DFT results

Ru3Co [P-6m2, No. 187], neutral point defect V_Ru (next to 12 Ru), 36-atom cell, Co-rich
functional: PBEsol
formation energy E_f: 2.93 eV

Ga3B5N4As4 [Cm, No. 8], neutral point defect Ga_As (site 4 of 4), 32-atom cell, from the pure elements
functional: rMS-RPBEl
remark: doubtful: it includes the strain energy of another functional's geometry
formation energy E_f: -0.09 eV